Simulation summary

With HSE06+D3(BJ), we obtain for ordered SnS<sub>1.5</sub>Te<sub>0.5</sub> (P-3m1, #164) (under biaxial strain of +1% in the (0001) plane) a theoretical E<sub>gap</sub> of 1.11 eV.
With HSE06, we obtain for MnFe3 (Pm-3n) a magnetization M of 3.15 μ_B/atom.
Calculations on Sn1 Ti2 (I4/mmm, #139) (constrained to the Hf<sub>2</sub>Sn lattice) with PBEsol yield a lowest zone-centre optic mode frequency (negative when imaginary) of 135.9 cm^-1.
With MS0, we obtain for Hf1 Se2 Sn1 Te2 (C2/m, #12) a formation energy of -0.64 eV/atom.